First-principles data

Calculations on gaseous TiCpMe3 (name: (cyclopentadienyl)trimethyltitanium) with ωB97M-V//ωB97X-D3(BJ) yield a contribution of titanium 3d atomic orbitals to the molecular orbital holding the excess electron in the relaxed anion of 86 %, a contribution of carbon 2p atomic orbitals to the molecular orbital holding the excess electron in the relaxed anion of 6 %, a contribution of hydrogen 1s atomic orbitals to the molecular orbital holding the excess electron in the relaxed anion of 4 % and a √⟨r²⟩ of the excess-electron orbital at the anion's equilibrium structure of 1.3 angstrom.